A Ga atom (bonded to 4 O; 3.85 Å from the defect) at an O vacancy (charge 0; the missing O was bonded to 2 In, 1 Ga and 1 Zn; nearest metals In at 1.9 Å, Ga at 2.2 Å, Zn at 2.4 Å, In at 2.8 Å and Ga at 3.5 Å) in amorphous indium gallium zinc oxide with an atomic ratio of In:Ga:Zn = 2:3:1 was studied in HSE06 on r²SCAN geometries (remark: such values missed their lab check; a learned potential made the glass), where its ⁷¹Ga quadrupole coupling C_Q (eQV_zz/h) equals -16.5 MHz.
Within LC-ωPBE-D3(BJ)/SMD//B3LYP-D4 with no outer waters, the reaction [MoO4]²⁻ + C6H6O3 ⇌ [MoO3(C6H5O3)(OH)]²⁻ in aqueous solution (ligand, in any protonation state: maltolate) (remark: not checked against measurements, and ωB97M-V/SMD's mean absolute error on binding constants is 9.3 log units) is found to have a logarithm of the equilibrium constant (log_10 K) at 25 °C of -7.3.
The etch step NF3(g) → F (on 1 Ti) + F (on 2 Ti) + NF (on 1 O), which frees NOF, with the surface's Ti-O and Ti-O parted (NF3 breaking its N-F bond) on bare anatase TiO2 (101) slab (1.16 nm² supercell) was studied in r²SCAN+rVV10, where its ZPE(TS) − ZPE(adsorbed state) equals -0.06 eV, its ΔZPE of the transition state relative to the separated reactants equals -0.02 eV, its zero-point correction to the adsorption energy before reaction equals 0.04 eV and its zero-point correction to ΔEr, infinitely separated reactants to product equals -0.02 eV.
H_i defect in amorphous In-Al-Zn oxide, cation ratio In:Al:Zn = 3:1:2 (two H–Zn bonds (1.62 Å, 1.69 Å), first O neighbour of H at 2.19 Å, defect in the 0 charge state) was studied in DFT-r2SCAN (remark: a learned potential made the glass), where its net atomic charge of H from Bader analysis equals -0.21 e.
Those unreacted O-H bonds that were held in place (2 per cell) around the step Al-O-H* + HfCl4 → Al-O-HfCl3* + HCl (earlier: AlMe3 monomer binds at O-H and loses Me as CH4, then H2O replaces the grafted group's Me with OH, releasing CH4 (twice)) on α-cristobalite SiO2(101) surface with 4.9 single silanol groups per nm² (1.6 nm² surface cell) was studied in finite-field PBEsol (remark: not checked against measurements; each bond is taken as a local mode), where its summed IR stretch intensity (before the step, E ⊥ surface) equals 295 km/mol.
Within DFT-r2SCAN, an O atom (bonded to 3 In; 2.97 Å from the defect) at an O vacancy (charge 0; the missing O was bonded to 2 In and 1 Ga; nearest metals Ga at 1.7 Å, In at 1.9 Å, In at 2.4 Å, In at 3.0 Å and Ga at 3.1 Å) in amorphous In-Ga-O with In:Ga = 2:1 (remark: such values missed their lab check; a learned potential made the glass) is found to have a ¹⁷O C_Q of 6.14 MHz and an electric field gradient asymmetry parameter of 0.76.
Within HSE06-D3(BJ), the band of the Al-N stretch of NH bonded to Al and Hf (mixed with the Hf-N stretch of NH bonded to Al and Hf; wag of NH2 bonded to Al and Hf; one mode per cell) at the reacting site after the step N-H* + HfCl4 → N-HfCl3* + HCl on AlN(10-10) with all Al on-top sites singly occupied by NH2 and all N on-top sites by H (0.9 nm² surface cell) (remark: not checked against measurements; this method's intensities are noisy here, and weak ones by twofold or more; the product may have lower forms) is found to have an IR intensity per cell from the dynamic dipole normal to the surface of 54 km/mol.
Within DFT-r2SCAN, Au on In's site in InAlP2 in P-4m2 is found to have a nearest-neighbour Au–P distance, charge state +1 of 2.44 Å, a displacement of Au from the lattice site in charge state +1 of 0.02 Å, a nearest-neighbour Au–P distance, charge state -1 of 2.45 Å, a displacement of Au from the lattice site in charge state -1 of 0.03 Å, a nearest-neighbour Au–P distance, charge state -2 of 2.45 Å and a displacement of Au from the lattice site in charge state -2 of 0.03 Å.
a single Cr adatom at a B step (with a triangular microfacet) of Au(111) was studied in transition-state theory on r²SCAN+rVV10 (remark: this method missed its lab check on barriers; the prefactor is assumed, and may be tenfold off; only a scale, as the barrier is under 3 kT), where its kex,down per path (T = 250 °C) equals 1.5e+11 s⁻¹ and its kex,down per path (T = 400 °C) equals 2.7e+11 s⁻¹.
Substitutional Cd in Ir in No. 225 was studied in DFT-r2SCAN, where its partial charge on cadmium from Bader analysis equals 0.61 e, its Cd site moment, m(Cd) equals 0 Bohr magnetons and its d_min(Cd-Ir) equals 2.76 Å.
An O atom (neighbours Ga at 1.77 Å (which has 4 O), In at 2.01 Å (5 O)) in a-InGaZnO4 (cooling rate 3 K/ps) (quenched, defect-free, sample ID 7, 1 eV broadening applied, energy calibrant: measured ZnO peak) was studied in r²SCAN with a full core hole (remark: such values missed their lab check; a learned potential made the glass), where its O K-edge XANES onset energy at σ = 0.25 Mb equals 530.75 eV, its absorption-weighted mean photon energy ⟨E⟩ at the O K edge from 528 to 548 eV equals 538.30 eV, its O K-edge XANES peak energy (peak 1 of 2) equals 533.3 eV and its energy of the 2nd of 2 peaks in the O K-edge XANES equals 538.5 eV.
A surface Hf atom (bonded to 6 O, and to O of the adsorbate; 1.1 Å below the adsorbate-free surface's top heavy atom) beside intact adsorbed N2O on clean m-HfO2(001) (adsorbed at an areal density of 0.95/nm²) was studied in r²SCAN on r²SCAN+rVV10 geometries (remark: the surface is metastable, as it has a lower form), where its Bader atomic charge q(Hf) in the electronic ground state equals 2.63 e and its final-state Bader charge of Hf, including the core-hole charge equals 2.77 e.
Within rev-vdW-DF2, the reaction cyclo[CH2CH2CH2CH2CH2CH2CH2CH]* → cyclo[CH2CH2CH2CH2CH2CH2CHCH]* + H* on Rh(100) (remark: not checked against measurements) is found to have a reaction energy E_rxn, non-interacting separate adsorbates of -0.61 eV.
Within DFT-HSE06, an O vacancy with added 2 H near the interface of SiO2 on the polar faces of 4H-SiC (a-SiO2, 5.0 Å from interface 1 with the Si-terminated (0001) face of 4H-SiC) (remark: one site in one model; the passivant doesn't stay bonded at the defect; not checked against measurements) is found to have a binding energy against dissociation into 2 free H atoms (positive = bound), with charge +2 conserved of 5.95 eV and a binding energy against dissociation into 2 free H atoms (positive = bound), with charge +1 conserved of 4.60 eV.
the reaction [Sn(C2H3O2)(OH)3(H2O)2] + C2H4O2 ⇌ [Sn(C2H3O2)2(OH)2(H2O)2] + H2O in aqueous solution (ligand, in any protonation state: acetate) was studied in r²SCAN-D4/SMD//B3LYP-D4 with no outer waters (remark: not checked against measurements, and ωB97M-V/SMD's mean absolute error on binding constants is 9.3 log units), where its logarithm of the equilibrium constant (log_10 K) at 25 °C equals 2.6.
The complex formed by a Zr-for-La substitution and a N-for-O substitution in hexagonal La2O3 in No. 164 (global-minimum configuration found for each charge state) was studied in DFT-HSE06 (remark: its two charges lie on unlike sites or axes; not checked against measurements), where its (0/-2) charge transition level above the VBM at -1.5% hydrostatic volume change equals 4.953 eV, its (0/-2) charge transition level above the VBM at +1.5% hydrostatic volume change equals 4.902 eV, its ε(0/-2) − E_VBM at -2% biaxial (001) strain equals 4.993 eV, its (0/-2) charge transition level above the VBM at -1% strain under uniaxial stress along [100], most favorable defect orientation equals 4.889 eV and its (0/-2) charge transition level above the VBM at +1% strain under uniaxial stress along [100], most favorable defect orientation equals 4.869 eV.
Within RPBE, Ge/Al(111) (single adatom) (remark: not checked against measurements) is found to have an energy of adsorption from the free atom (negative for stable adsorption) of -3.320 eV.
Within HISS, the complex formed by a Mg-for-Ga substitution and a Li-for-Ga substitution in hexagonal GaN (total spin moment of 1 μB in the 0 charge state and 2 μB in the -1 charge state, with a metastable structure in the 0 charge state) (remark: may be a broken-symmetry spin state; the carrier's state changes on the way, so the curve is extrapolated; such barriers missed their lab check, and real ones can be far lower) is found to have a Marcus barrier height for electron trapping at the defect with charge 0 of 1.83 eV.
Within r²SCAN on HSE06 geometries, the complex formed by substitutional O and substitutional B in C in No. 227 (charge 0, spin 1/2, about Cs symmetry, nucleus: C with 4 C at 1.53 to 1.54 Å, 3.71 Å from the atom with the most spin, mean of 2 alike) (remark: in a test radical the isotropic part was over 25% off the all-electron value) is found to have a ¹³C isotropic hyperfine parameter a_iso of 12.5 MHz and an axial component b of the carbon-13 hyperfine tensor (A∥ = a + 2b) of 1.47 MHz.
Within PBEsol on rescaled r²SCAN geometries, a free-standing 1.45 nm thick (010) film of PtSi in Pnma (8 atomic layers) is found to have a Fermi-level DOS per atom of 0.327 states/(eV atom).
Within DFT-PBEsol, tetragonal HfO2:Ce (P42/nmc, Ce at 12.5% of cations) (epitaxially strained to the (111) plane of the polar phase at +2% biaxial strain, in its own lowest-energy orientation, single Hf28Ce4O64 SQS) (remark: the same calculation in r2SCAN+rVV10 missed its lab check; the tetragonal cell is distorted, and is tetragonal only on average) is found to have a total energy difference with respect to the Pca2_1 ferroelectric film of 21.9 meV per formula unit.
A Ga atom (bonded to 5 O; 3.46 Å from the defect) at an O vacancy holding two H (charge 0; as two H on metals; the missing O was bonded to 2 Ga and 2 Zn; nearest metals Zn at 1.7 Å, Ga at 2.0 Å, Ga at 2.2 Å, Zn at 2.4 Å and Zn at 3.5 Å) in amorphous Ga-Zn oxide (Ga:Zn = 2:1) was studied in HSE06 on r²SCAN geometries (remark: such values missed their lab check; a learned potential made the glass), where its ⁷¹Ga quadrupole coupling C_Q (eQV_zz/h) equals -8.2 MHz.
The band of the Al-O stretch of OH bonded to two Al (one mode per cell) at the reacting site after the step O-H* + SiMe3Cl → O-SiMe3* + HCl on hydroxylated α-Al2O3(0001) (15.3 bridging OH/nm²) (1.4 nm² surface cell) was studied in r²SCAN+rVV10 (remark: the product may have lower forms; less sure, as it couples to atoms that were held), where its relative contribution of the named vibration to the band equals 72 %.
Within PBE0-D3(BJ)/SMD//B3LYP-D4 with no outer waters, the aqueous conversion of [In(CH2N5)2(OH)(H2O)3] (distorted octahedral, singlet, ligand bound by 2 ring N) to [In(CH2N5)(CH3N5)(OH)2(H2O)] (trigonal bipyramidal, singlet, ligand bound by 2 ring N, protonated at ring N) (balanced by liquid water; ligand, in any protonation state: 5-aminotetrazolate) (remark: not checked against measurements) is found to have a standard ΔG at 25 °C of -4.5 kJ/mol.
The complex formed by a Sc-for-Hf substitution and an Al-for-Hf substitution in ZrHfO4 in No. 7 (polar orthorhombic phase, Hf and Zr in alternate (001) planes, charge -1, spin 1/2, about C1 symmetry, nucleus: Zr with 7 O at 2.02 to 2.33 Å, 2.33 Å from the atom with the most spin) was studied in PBEsol on HSE06 geometries (remark: this charge is never the stable one; the isotropic part lacks core polarization), where its ⁹¹Zr anisotropic hyperfine coupling constant b (A∥ = a + 2b) equals -0.52 MHz.
Within DFT-HSE06, a trivalent germanium center (three Ge-Ge back bonds) plus added hydrogen near the (001) Ge/GeO2 boundary (d_int = 1.4 Å (in Ge, from interface #2)) (remark: one site in one model; a lower structure may be missing; not checked against measurements) is found to have an energy gained on binding H from an interstitial site 6.3 Å deep in the Ge (positive if bound), with EF at the Ge valence-band maximum of 1.81 eV, an Eb (relative to H_i at 6.3 Å depth in Ge, EF = EV + Eg/2 of Ge, positive if bound) of 1.93 eV and a binding energy with respect to the hydrogen interstitial 6.3 Å deep in the germanium (positive when bound) for a Fermi level at the germanium conduction band edge of 1.27 eV.
CH3CH(CH3)OH(ad) → CH3C(CH3)OH(ad) + H(ad) on Cp/Ru(0001) (Cp precoverage 1.9 × 10¹⁴ cm⁻²) (supercell area of 1.59 nm²) was studied in rev-vdW-DF2 (remark: this method missed its lab check on clean surfaces' barriers; the clean surface's cell may differ in width), where its transition-state energy relative to that on the clean surface, both referenced to the gas phase equals 0.35 eV.
Within RPBE, AlAs in No. 216 (under [100] uniaxial compressive stress) is found to have a true compressive stress at 0.8% compression of 0.58 GPa, a true compressive stress at 2% compression of 1.40 GPa, a true compressive stress at 4% compression of 2.68 GPa, a true compressive stress at 6% compression of 3.77 GPa, a true compressive stress at 8% compression of 4.79 GPa and a true compressive stress at 10% compression of 5.60 GPa.
A Zn atom (bonded to 4 O; 3.66 Å from the defect) at an O vacancy with one H 3.6 Å away (charge -1; as H on metal; the missing O was bonded to 1 In, 2 Ga and 1 Zn; the metals nearest to the vacant site are Ga at 1.3 Å, In at 1.7 Å, Zn at 2.7 Å, Ga at 3.1 Å and Zn at 3.3 Å) in amorphous indium gallium zinc oxide with an atomic ratio of In:Ga:Zn = 2:1:3 was studied in DFT-r2SCAN (remark: such values missed their lab check; a learned potential made the glass; metals trap two of the electrons, and in HSE06 such forms are almost never as stable as charge +1), where its C_Q(⁶⁷Zn) equals 26.5 MHz and its electric field gradient asymmetry parameter equals 0.23.
An ordered monolayer of the carboxylic acid C9H18O2 (R-COOH → RCOO* + ½ H2, R = octyl) on bare (100)-oriented TiC surface was studied in optB88-vdW on rev-vdW-DF2 geometries (remark: not checked against measurements; a small difference, which magnifies errors), where its ΔE per added molecule (3.57 → 4.29 molecules/nm², ΔE < 0 favorable) equals -2.1 eV and its ΔE per added molecule (4.29 → 5.36 molecules/nm², ΔE < 0 favorable) equals -1.7 eV.
Ga substituting for Hf near the a-HfO2/a-In3GaZn2O8 interface (distance to interface 2 = 1.2 Å, in a-HfO2, O coordination number 6) was studied in DFT-HSE06 (remark: one site in one model; a metastable level; involves a charge at which the stack's own anions bond to each other; this method missed its lab check), where its thermodynamic charge-state transition energy (+1/0) measured from the valence band top of amorphous In3GaZn2O8 equals 2.14 eV, its trap depth below the conduction band of amorphous In3GaZn2O8, +1/0 transition equals 0.13 eV, its thermodynamic charge-state transition energy (+1/0) measured from the valence band top of amorphous HfO2 equals 2.09 eV and its trap depth below the conduction band of amorphous HfO2, +1/0 transition equals 3.47 eV.
Within HSE06-D3(BJ)//r²SCAN+rVV10, the ligand transfer F* + AlCl(CH3)2 → Cl* + AlF(CH3)2, which hands Cl to a top Cd atom (originally bonded to 7 F) on CdF2(111) facet (1.50 nm² supercell) (remark: not checked against measurements) is found to have an E(most strongly bound state found) − E(separated reactants) of -3.05 eV and a ΔE (most strongly bound state found → separated products) of 1.99 eV.